- trigonal MnTaTe4 (P-3m1, #164): r2SCAN+rVV10 resistivity times mean free path along worst axis 125 ×10⁻¹⁶ Ω m², spin polarisation of current -9 %
- Zr2Se (P4/nmm): r2SCAN mean interband ε2 from 800 to 2500 nm 21